Calculated properties

pristine molybdenum (110) substrate, surface Mo atom (bonded to H and 10 Mo; level with the adsorbate-free surface's top heavy atom) beside reacted Ta(NMe2)5 (split into C8H24N4Ta (on Mo) and C2H6N (on Mo)), coverage 0.89 per nm² by r2SCAN+rVV10 (remark: other products may be lower) → Mo–H bond length 2.11 angstrom, length of the shortest molybdenum–molybdenum bond 2.63 angstrom, longest Mo–Mo bond length 3.18 angstrom